1. SnTiPb2O6 [R3m]: r²SCAN (remark: doubtful: it includes the strain energy of another functional's geometry) ΔH_f -2.12 eV atom⁻¹
2. W3HfSi3Ge [Pm]: GGA-PBE ΔH_f -0.10 eV atom⁻¹